Simulation summary

With HSE06, we obtain for post-aragonite calcium carbonate in Pmmn, #59 (under 4 GPa) a calculated E_gap of 6.3 eV.